First-principles data

Calculations on the thermal ALD recipe for Ru on Ru(0001) that doses Ru(COD)(CO)$_3$, O$_2$ and H$_2$ in that order (doses: 10 Pa for 2 s then 100 Pa for 10 s then 100 Pa for 10 s, with 5 s purges, cod: 1,5-cyclooctadiene) with a mean-field microkinetic model on RPBE//rev-vdW-DF2 (worse than guessing on published processes) (remark: this model missed its lab check; the model has no sink for the precursor's carbon, so any that stays limits growth; no growth of Ru; that may be false, as this functional puts deposition too far uphill; the cycles swing, perhaps falsely, and their mean is taken) yield a net Ru loading per cycle at T = 400 °C of 0.00 atoms/nm².